First-principles data

Q: What does DFT-HSE06 give for Fe on Ga's site in wurtzite GaN (space group P63mc) (charge -1, spin 2, about Cs symmetry, nucleus: Ga with 4 N at 1.90 to 1.97 Å, 3.18 Å from the atom with the most spin) (remark: the isotropic part lacks core polarization)?
A: The isotropic ⁶⁹Ga hyperfine coupling a is 8.37 MHz and the axial ⁶⁹Ga hyperfine coupling b (A∥ = a + 2b) is 0.71 MHz.

Q: What does r2SCAN on HSE06 geometries give for an oxygen self-interstitial (O_i) in beta-gallium sesquioxide (space group No. 12) (charge +1, spin 1/2, about C1 symmetry, nucleus: Ga with 4 O at 1.79 to 2.05 Å, 2.39 Å from the atom with the most spin) (remark: the isotropic part lacks core polarization; in a test radical the isotropic part was over 25% off the all-electron value)?
A: The isotropic ⁶⁹Ga hyperfine coupling a is -7.02 MHz and the axial ⁶⁹Ga hyperfine coupling b (A∥ = a + 2b) is 1.09 MHz.